Calculated properties

Pb5S6Sr (No. 12) was studied in r2SCAN shifted to the HSE06 gap + SOC, where its calculated absorption onset energy minus bandgap equals 0.18 eV, its direct absorption onset at α = 10 μm⁻¹ equals 1.70 eV, its direct optical absorption coefficient α at λ = 589 nm equals 22 per μm and its photovoltaic efficiency limit of a 0.5 μm film from direct optical transitions equals 27.8 %.
Within r2SCAN+U shifted to the HSE06 gap, GaLa2NiO6 (No. 14) is found to have a long-wavelength refractive index of 2.42, an electronic dielectric constant of 5.85, a n at 589 nm of 3.03, a long-wavelength birefringence of 0.289, a Δn(589 nm) of 0.422 and a direct absorption onset at α = 1 μm⁻¹ of 2.15 eV.
Tb5Au2Sb (I4/mcm) was studied in DFT (r2SCAN) (remark: metallic, and in good metals electrons carry most of the heat), where its K/μ equals 2.55, its longitudinal acoustic velocity equals 3.21 km s⁻¹, its sound velocity vT (shear mode) equals 1.63 km s⁻¹, its vm equals 1.83 km s⁻¹, its Debye temperature TD equals 182 K and its amorphous limit of the lattice thermal conductivity equals 0.40 W/(m K).
Within DFT (r2SCAN), CaBi2PdO6 (R3) is found to have a Bi 6s electron count per atom (filled states) of 1.8, a normalized first moment of the occupied Bi 6s projected density of states about the VBM of -8.92 eV, a Bi 6p electron count per atom (filled states) of 1.4, a normalized first moment of the occupied Bi 6p projected density of states about the VBM of -3.70 eV, a Pd 4d electron count per atom (filled states) of 7.8 and a normalized first moment of the occupied Pd 4d projected density of states about the VBM of -4.01 eV.